Compound & Symmetry & System & Functional & Result \\
\hline
TiPdGe & #189 & biaxially strained by +1.2% in the (0001) plane & GGA-PBEsol & mean density of states in a window of roughly ±0.2 eV centred on EF 0.491 states/eV per atom; energy relative to the unstrained structure 1.989 meV/atom; ⟨σ∥⟩ (tension positive) 1.953 GPa \\
Fe2Ni & #227 & - & GGA-PBEsol & frequency of the lowest Γ-point optical mode (negative values denote imaginary frequencies) 100.3 1/cm \\
YInSe3 & #11 & - & GGA-PBEsol & computed direct gap Eg,dir 1.258 eV \\
HgMg3Se3Te & #156 & biaxially strained by -2.4% in the (11-20) plane & B3LYP+SOC & computed bandgap 1.3 eV \\